DFT results

| Crystal | Case | Method | Remark | Result |
|---|---|---|---|---|
| CH₃O(ads) → CH₃(ads) + O(ads) on the Ru(101̄5) surface | - | rev-vdW-DF2 | not checked against measurements | surface reaction energy ΔE, each adsorbate in its own cell -0.92 eV |
| bare TiN(100) surface | reaction MoCl5 → MoCl4* + Cl* at a full inhibitor layer of benzenethiol (bound by PhSH → C6H5S* + ½ H2; 2.8 per nm²), less one molecule per cell,, surface cell area 1.78 nm² | rev-vdW-DF2//r2SCAN+rVV10 | not checked against measurements; the inhibitors move aside, over an unknown barrier | ΔE_rxn (separated reactants → adsorbed products) -4.11 eV |
| Pt(111) + 5.6 Cl nm⁻² (terrace) | etch step *PtCl2 + *Cl → PtCl3(g) (the Pt is an adatom, and takes Cl from the terrace), 1.07 nm² supercell | r2SCAN+rVV10 | not checked against measurements; its electronic state is in doubt | E_rxn to the adsorbed product state -0.02 eV; E_rxn to the adsorbed product (lowest-energy configuration found) -0.23 eV |
| dissociation step *CH₃NCH → *CH₃ + *HCN on the (0001) facet of Ti₅Si₃ terminated by both Si and Ti | - | rev-vdW-DF2 | not checked against measurements; the program warned about an electronic state | surface reaction energy ΔE, each adsorbate in its own cell -1.77 eV |
| low-cristobalite SiO₂(101) with 4.9 single silanol groups per square nanometre | reaction O-Zr(NMe2)3* + NH3 → O-Zr(NH2)(NMe2)2* + HNMe2 (co-reactant's ligand exchange; following O-H* + Zr(NMe2)4 → O-Zr(NMe2)3* + HNMe2; the grafted Zr is bonded to one O and one OH of the surface), 1.63 nm² supercell | RPBE//r2SCAN+rVV10 | not checked against measurements; other bonds change too | energy of the separated products relative to the separated reactants -1.07 eV; reaction energy ΔE, separated reactants → adsorbed products (before desorption) -0.97 eV; desorption energy of the gas-phase product -0.10 eV |
| the reaction Ti(CH3)2* → Ti(CH2)(CH3)* + H* on Al-terminated Al3Ti(110) | - | r2SCAN+rVV10//rev-vdW-DF2 | this method puts whole depositions too far uphill; may include the slab's own magnetism | surface reaction energy ΔE, each adsorbate in its own cell 0.19 eV |
| reaction Al(CH3CH(CH2)CH3)2(CH3)* → Al(CH3CH(CH2)CH3)(CH3)* + CH3CH(CH2)CH3* on Al-terminated Al3Ta(110) | - | optB88-vdW//rev-vdW-DF2 | this method puts whole depositions too far uphill; a bond is so stretched that an adsorbate may be little more than its pieces | surface reaction energy ΔE, each adsorbate in its own cell 0.17 eV |
| reaction Al(CH3)* → Al* + CH3* on Al-terminated θ-CuAl2(001) | - | rev-vdW-DF2 | this method puts whole depositions too far uphill | surface reaction energy ΔE, each adsorbate in its own cell -0.18 eV |
| bare W(110) | reaction Mo(cht)(CO)3 → C10H7MoO3* + H* (by C-H scission; Mo(cht)(CO)3 = tricarbonyl(cycloheptatriene)molybdenum) at a full inhibitor layer of acetylacetone (enol) (bound by Hacac → C5H7O2* + ½ H2; 2.7 per nm²), 1.48 nm² cell | rev-vdW-DF2//r2SCAN+rVV10 | not checked against measurements; a product has no bond to the surface, and might desorb | ΔE_rxn (separated reactants → adsorbed products) -0.10 eV |
| dissociation of adsorbed Mo(OH) into Mo* and OH* on Mo(111) | - | r2SCAN+rVV10//rev-vdW-DF2 | this method puts whole depositions too far uphill | surface reaction energy ΔE, each adsorbate in its own cell 0.36 eV |
| OH-terminated amorphous Al₂O₃ (7.2 OH nm⁻²) | reaction [C4H12NSi]* + Ru(tmm)(CO)3 → [C4H12NSi]Ru(tmm)(CO)2* + CO (Ru(tmm)(CO)3 = tricarbonyl(trimethylenemethane)ruthenium) at a full inhibitor layer of bis(dimethylamino)dimethylsilane (bound by SiMe2(NMe2)2 + H* → SiC4H12N* + C2H7N; 1.8 per nm²), surface cell area 1.11 nm² | ωB97M-V//r2SCAN+rVV10 | not checked against measurements; one patch of a glass that a learned potential made; the slab has a lower form | ΔE_rxn (separated reactants → adsorbed products) 0.61 eV; reaction energy between isolated reactants and isolated products 0.61 eV |
| CHNH₂ dissociation into NH₂ and CH on the Si-terminated (011) surface of MnP-type RhSi (lattice axes b < a < c) | - | rev-vdW-DF2 | not checked against measurements | surface reaction energy ΔE, each adsorbate in its own cell -0.07 eV |
| organosilicate glass (SiCOH) with one methyl group to each Si (modelled as Si22C22O33H66) | reaction Si-CH3 + NH3 → Si-NH2 + CH4 of one molecule with one Si-CH3 bond, at one 1.83 Å bond picked as typical, with the attacked Si bonded to 3 O and 1 C, and the leaving C to 3 H and 1 Si at angles of 110°, 111° and 111° to the bond | r2SCAN+rVV10 | this method missed its lab check on reaction energies; the glass is a bond-switching model; the molecule splits at another bond first | E(reacted glass) + E(gas-phase by-product) − E(pristine glass) − E(gas-phase reactant) -0.70 eV |
| fluorinated m-HfO₂(1̄11) with 18.3 F/nm² | ligand transfer F* + GeCl4 → Cl* + GeFCl3, which hands Cl to a top Hf atom (originally bonded to 5 F and 3 O), 1.31 nm² supercell | HSE06-D3(BJ)//r2SCAN+rVV10 | not checked against measurements; other bonds change too; the product has a lower form; the starting site has a lower form; the surface is metastable, as it has a lower form | ΔE (separated reactants → separated products) 1.27 eV; desorption energy of the volatile product 1.18 eV |
| the reaction RhO(cod)* → Rh(cod)* + O* on Rh(111) | cod: 1,5-cyclooctadiene | rev-vdW-DF2 | this method puts whole depositions too far uphill | surface reaction energy ΔE, each adsorbate in its own cell -0.12 eV |
| the reaction MoH(NH2)Cp2* + H* → Mo(NH2)Cp2* + H2* on Mo/N-terminated β-Mo2N(001) | - | rev-vdW-DF2 | this method puts whole depositions too far uphill | surface reaction energy ΔE, each adsorbate in its own cell 0.43 eV |
| bare MgO(100) surface | ligand transfer O* + Hhfac → O-H* + hfac*, which hands hfac to a top Mg atom (originally bonded to 5 O), 1.41 nm² supercell | HSE06-D3(BJ)//r2SCAN+rVV10 | not checked against measurements | energy of the product relative to the separated reactants -2.12 eV |
| the reaction Ir(CH2CHCCH2)(Cp)* → Ir(Cp)* + CH2CHCCH2* on Ir(211) | - | rev-vdW-DF2 | this method puts whole depositions too far uphill | surface reaction energy ΔE, each adsorbate in its own cell -0.36 eV |
| amorphous SiO_x network with stoichiometry x = 1.75 (represented by Si₄₀O₇₀) | reaction Si-Si + H2O → Si-OH + H-Si of one molecule with one Si-Si bond, mean value for 3 representative bonds | PBE0-D3(BJ) on r2SCAN+rVV10 geometries | the same calculation in r2SCAN+rVV10 missed its lab check on reaction energies; the glass is a bond-switching model; many such bonds gave no path | energy of reaction from the separated gas molecule and glass, negative when energetically favored -0.17 eV |
| decomposition of chemisorbed or physisorbed AlF₃ to surface-bound AlF₂ and F on Al/Ni-terminated NiAl(110) | - | RPBE//rev-vdW-DF2 | this method puts whole depositions too far uphill | surface reaction energy ΔE, each adsorbate in its own cell 0.62 eV |
| OH-terminated amorphous Ta₂O₅ (4.7 OH nm⁻²) | reaction [C2H5O]* + MoCl5 → Cl* + [C2H5O]MoCl4 at a full inhibitor layer of ethanol (bound by EtOH + OH* → C2H5O* + H2O; 4.7 per nm²), surface cell area 1.27 nm² | HSE06-D3(BJ)//r2SCAN+rVV10 | not checked against measurements; in the adsorbed product the ligand only bridges to the surface; one patch of a glass that a learned potential made; the slab has a lower form | ΔE_rxn (separated reactants → adsorbed products) -1.26 eV |
| reaction Al(acac)(CH3)2* → Al(acac)(CH3)* + CH3* on Al/Ir-terminated IrAl(110) | acac: acetylacetonate | RPBE//rev-vdW-DF2 | this method puts whole depositions too far uphill; a bond is so stretched that an adsorbate may be little more than its pieces | surface reaction energy ΔE, each adsorbate in its own cell -0.76 eV |
| unpassivated Co(0001) surface | reaction MoCl3* → MoCl2* + Cl* (further dissociation; following MoCl5 → MoCl4* + Cl* and then MoCl4* → MoCl3* + Cl*; the grafted Mo is bonded to five Co of the surface), 0.84 nm² supercell | r2SCAN+rVV10 | not checked against measurements; the initial surface has a lower form; the reference surface isn't in its lowest form | reaction energy -0.03 eV; E_rxn to the product, at the best site located -0.55 eV |
| Al(111) + 8.2 F nm⁻² (terrace) | etch step *AlF + *F → AlF2(g) (the Al is an adatom, and takes F from the terrace), 1.10 nm² supercell | rev-vdW-DF2//r2SCAN+rVV10 | not checked against measurements; the initial surface has a lower form | E_rxn to the adsorbed product (lowest-energy configuration found) -0.80 eV |
| dissociation step CCCC(ad) → CCC(ad) + C(ad) on δ-Ni₂Si(100) with nickel termination (unit cell with b < a < c) | - | RPBE//rev-vdW-DF2 | not checked against measurements | surface reaction energy ΔE, each adsorbate in its own cell 0.92 eV |
| the reaction SiHI2* → SiI2* + H* on Si-terminated PtSi(011) (axes b < a < c) | - | rev-vdW-DF2 | not checked against measurements | surface reaction energy ΔE, each adsorbate in its own cell -0.40 eV |
| CH₃NCH₂(ads) → CH₃NCH(ads) + H(ads) on Si-terminated IrSi(011) (axes b < a < c) | - | RPBE//rev-vdW-DF2 | not checked against measurements | surface reaction energy ΔE, each adsorbate in its own cell -0.28 eV |
| the reaction H2O* + Cl* → HCl* + OH* on Co/Si-terminated CoSi2(110) | - | rev-vdW-DF2 | not checked against measurements | surface reaction energy ΔE, each adsorbate in its own cell 0.31 eV |
| bare C54-TiSi₂(001) slab | reaction Ru(dmbd)(CO)3 → C9H9O3Ru* + H* (by C-H scission; Ru(dmbd)(CO)3 = tricarbonyl(2,3-dimethylbutadiene)ruthenium), surface cell area 1.57 nm² | r2SCAN+rVV10 | not checked against measurements; other bonds change too; the slab has a lower form | ΔE_rxn (separated reactants → adsorbed products) -2.41 eV |
| the reaction AlI3* + ScI3* → AlI4* + ScI2* on Al/Sc-terminated Al3Sc(111) | - | r2SCAN+rVV10//rev-vdW-DF2 | this method puts whole depositions too far uphill | surface reaction energy ΔE, each adsorbate in its own cell 1.69 eV |
| the reaction SiI2OC(CH3)(CHC(CH3)(O))* → SiIOC(CH3)(CHC(CH3)(O))* + I* on Co/Si-terminated CoSi(100) | - | r2SCAN+rVV10//rev-vdW-DF2 | not checked against measurements; an adsorbate has partly split; close to its periodic image, so may depend on the cell's size; the slab's lower magnetic state isn't used | surface reaction energy ΔE, each adsorbate in its own cell -0.52 eV |
| a-SiBCN (8 at.% H, Si₂₈B₂₄N₅₄C₈H₁₀ supercell) | reaction Si-N + H2 → Si-H + H-N of one molecule with one Si-N bond, at one representative 1.75 Å Si–N bond, attacked Si coordinated by 4 N, leaving N by 1 B and 2 Si at 109° and 129° to that bond | r2SCAN+rVV10 | this method missed its lab check on reaction energies; the glass is a bond-switching model; other bonds change too; this glass's gap and easiest reactions may be those of defects; the attacked bond doesn't fully break | energy of reaction from the separated gas molecule and glass, negative when energetically favored 1.95 eV |